Calculated properties

amorphous indium gallium zinc oxide with an atomic ratio of In:Ga:Zn = 2:1:1, 11 O atoms (those within 4 Å of the defect) at an O vacancy (charge 0; the missing O was bonded to 1 In and 2 Ga; nearest metals Ga at 1.1 Å, Ga at 1.7 Å, In at 2.6 Å, In at 3.0 Å and Zn at 3.3 Å)
functional: r2SCAN
remark: not checked against measurements; a learned potential made the glass
average initial-state O 1s core-level binding energy shift relative to the same atoms in the defect-free structure: 0.01 eV

amorphous In-Ga-Zn oxide (In:Ga:Zn = 2:1:2), 12 O atoms (those within 4 Å of the defect) at an O vacancy (charge +2; the missing O was bonded to 2 In and 1 Ga; nearest metals Ga at 2.0 Å, In at 2.4 Å, In at 2.4 Å, Zn at 3.1 Å and Ga at 3.3 Å)
functional: r2SCAN
remark: not checked against measurements; a learned potential made the glass; without the cell's charged background, about 0.2 eV higher per unit of positive charge
average initial-state O 1s core-level binding energy shift relative to the same atoms in the defect-free structure: 0.42 eV

amorphous Ga-Zn oxide (Ga:Zn = 1:1), 12 non-hydroxyl O atoms (those within 4 Å of the defect) at interstitial H (charge +1; as a hydroxyl; nearest metals Zn at 2.3 Å, Ga at 2.6 Å, Ga at 2.6 Å, Zn at 2.6 Å and Zn at 2.7 Å)
functional: r2SCAN
remark: not checked against measurements; a learned potential made the glass; without the cell's charged background, about 0.2 eV higher per unit of positive charge
average initial-state O 1s core-level binding energy shift relative to the same atoms in the defect-free structure: 0.19 eV

amorphous indium gallium zinc oxide with an atomic ratio of In:Ga:Zn = 3:1:1, 17 O atoms (those within 4 Å of the defect) at an O vacancy with one H 2.2 Å away (charge -1; as H on metal; the missing O was bonded to 2 In and 1 Zn; the metals nearest to the vacant site are In at 1.6 Å, Zn at 1.7 Å, In at 2.4 Å, Ga at 3.3 Å and In at 3.5 Å)
functional: r2SCAN
remark: not checked against measurements; a learned potential made the glass; it may ionize in a larger cell; metals trap two of the electrons, and in HSE06 such forms are almost never as stable as charge +1; without the cell's charged background, about 0.2 eV higher per unit of positive charge
average initial-state O 1s core-level binding energy shift relative to the same atoms in the defect-free structure: -0.07 eV

amorphous Ga-Zn oxide (Ga:Zn = 2:1), 11 O atoms (those within 4 Å of the defect) at interstitial H (charge -1; as H on metal; nearest metals Ga at 1.5 Å, Zn at 2.2 Å, Ga at 2.7 Å, Ga at 3.2 Å and Zn at 3.7 Å)
functional: r2SCAN
remark: not checked against measurements; a learned potential made the glass; usually not the lowest form at this charge; without the cell's charged background, about 0.2 eV higher per unit of positive charge
average initial-state O 1s core-level binding energy shift relative to the same atoms in the defect-free structure: -0.23 eV

amorphous indium-gallium oxide (1:2 In:Ga), 12 O atoms (those within 4 Å of the defect) at an O vacancy (charge +2; the missing O was bonded to 3 Ga; nearest metals Ga at 2.0 Å, Ga at 2.1 Å, Ga at 2.2 Å, In at 3.2 Å and Ga at 3.7 Å)
functional: r2SCAN
remark: not checked against measurements; a learned potential made the glass; includes a lasting rearrangement of the glass; without the cell's charged background, about 0.2 eV higher per unit of positive charge
average initial-state O 1s core-level binding energy shift relative to the same atoms in the defect-free structure: 0.35 eV

amorphous indium-gallium oxide (1:5 In:Ga), 18 O atoms (those within 4 Å of the defect) at an O vacancy with one H 2.2 Å away (charge -1; as H on metal; the missing O was bonded to 3 Ga; the metals nearest to the vacant site are Ga at 1.5 Å, Ga at 1.6 Å, Ga at 2.2 Å, In at 3.2 Å and Ga at 3.4 Å)
functional: r2SCAN
remark: not checked against measurements; a learned potential made the glass; metals trap two of the electrons, and in HSE06 such forms are almost never as stable as charge +1; without the cell's charged background, about 0.2 eV higher per unit of positive charge
average initial-state O 1s core-level binding energy shift relative to the same atoms in the defect-free structure: -0.14 eV

amorphous indium-gallium oxide (1:1 In:Ga), 13 O atoms (those within 4 Å of the defect) at an O vacancy holding one H (charge +1; as H on metal; the missing O was bonded to 2 In and 2 Ga; nearest metals Ga at 1.6 Å, In at 2.2 Å, In at 2.3 Å, Ga at 2.6 Å and Ga at 3.6 Å)
functional: r2SCAN
remark: not checked against measurements; a learned potential made the glass; without the cell's charged background, about 0.2 eV higher per unit of positive charge
average initial-state O 1s core-level binding energy shift relative to the same atoms in the defect-free structure: 0.11 eV

amorphous indium-zinc oxide (5:1 In:Zn), 21 O atoms (those within 4 Å of the defect) at an O vacancy holding two H (charge 0; as two H on metals; the missing O was bonded to 2 In and 1 Zn; nearest metals Zn at 1.9 Å, In at 2.2 Å, In at 2.4 Å, Zn at 3.2 Å and In at 3.4 Å)
functional: r2SCAN
remark: not checked against measurements; a learned potential made the glass; the structure isn't a minimum in HSE06
average initial-state O 1s core-level binding energy shift relative to the same atoms in the defect-free structure: 0.04 eV

amorphous indium-gallium oxide (2:1 In:Ga), 12 O atoms (those within 4 Å of the defect) at interstitial H (charge -1; as H on metal; nearest metals In at 1.9 Å, In at 2.0 Å, In at 2.3 Å, Ga at 3.2 Å and In at 3.3 Å)
functional: r2SCAN
remark: not checked against measurements; a learned potential made the glass; usually not the lowest form at this charge; without the cell's charged background, about 0.2 eV higher per unit of positive charge
average initial-state O 1s core-level binding energy shift relative to the same atoms in the defect-free structure: -0.26 eV

amorphous indium-zinc oxide (1:2 In:Zn), 10 non-hydroxyl O atoms (those within 4 Å of the defect) at interstitial H (charge -1; as a hydroxyl; nearest metals Zn at 2.2 Å, Zn at 2.4 Å, Zn at 2.5 Å, In at 2.7 Å and In at 2.7 Å)
functional: r2SCAN
remark: not checked against measurements; a learned potential made the glass; metals trap two of the electrons, and in HSE06 such forms are almost never as stable as charge +1; includes a lasting rearrangement of the glass; without the cell's charged background, about 0.2 eV higher per unit of positive charge
average initial-state O 1s core-level binding energy shift relative to the same atoms in the defect-free structure: 0.07 eV